1. trigonal TlPd2Se3 [P-3m1]: DFT-r2SCAN bulk over shear modulus 1.98, longitudinal sound speed 2.60 km/s, transverse sound speed 1.43 km/s, mean sound speed 1.59 km/s, Debye temperature 165 K, minimum lattice thermal conductivity 0.37 W/(m K)
2. orthorhombic Sc3CoP2 [Pnma]: DFT-r2SCAN (remark: metallic, and in good metals electrons carry most of the heat) bulk over shear modulus 1.59, longitudinal sound speed 7.09 km/s, transverse sound speed 4.15 km/s, mean sound speed 4.60 km/s, Debye temperature 536 K, minimum lattice thermal conductivity 1.3 W/(m K)
3. monoclinic Nb2RhPt6 [C2/m]: DFT-r2SCAN (remark: metallic, and in good metals electrons carry most of the heat) bulk over shear modulus 2.44, longitudinal sound speed 4.82 km/s, transverse sound speed 2.48 km/s, mean sound speed 2.78 km/s, Debye temperature 332 K, minimum lattice thermal conductivity 0.88 W/(m K)
4. Fe2V4O13 [P21/c]: r²SCAN+U bulk over shear modulus 1.51, longitudinal sound speed 5.13 km/s, transverse sound speed 3.04 km/s, mean sound speed 3.37 km/s, Debye temperature 409 K, minimum lattice thermal conductivity 1.0 W/(m K)
5. tetragonal Pd6SnBi2 [I4mm]: DFT-r2SCAN (remark: metallic, and in good metals electrons carry most of the heat) bulk over shear modulus 3.45, longitudinal sound speed 3.57 km/s, transverse sound speed 1.63 km/s, mean sound speed 1.84 km/s, Debye temperature 204 K, minimum lattice thermal conductivity 0.53 W/(m K)
6. rhombohedral In2Ga3 [R-3m]: DFT-r2SCAN (remark: metallic, and in good metals electrons carry most of the heat) bulk over shear modulus 13.4, longitudinal sound speed 2.82 km/s, transverse sound speed 0.73 km/s, mean sound speed 0.84 km/s, Debye temperature 90 K, minimum lattice thermal conductivity 0.31 W/(m K)
7. tetragonal Zr8Pd3Au [P4/mmm]: DFT-r2SCAN (remark: metallic, and in good metals electrons carry most of the heat) bulk over shear modulus 2.62, longitudinal sound speed 4.79 km/s, transverse sound speed 2.41 km/s, mean sound speed 2.70 km/s, Debye temperature 295 K, minimum lattice thermal conductivity 0.72 W/(m K)
8. rhombohedral ZnGaPS [R3m]: DFT-r2SCAN bulk over shear modulus 1.76, longitudinal sound speed 5.92 km/s, transverse sound speed 3.37 km/s, mean sound speed 3.74 km/s, Debye temperature 411 K, minimum lattice thermal conductivity 0.96 W/(m K)